Simulation summary

r²SCAN gives SrBi2NiSe5 (P-1, triclinic) a density of 6.03 g/cm³, an energy above competing phases of 44 meV/atom, a cohesive energy of 3.43 eV/atom and a states at Fermi level of 0.16 per eV per atom.

r²SCAN gives calcium nitride fluoride (R-3m, rhombohedral) a density of 3.07 g/cm³, an energy above competing phases of -70 meV/atom and a cohesive energy of 4.72 eV/atom.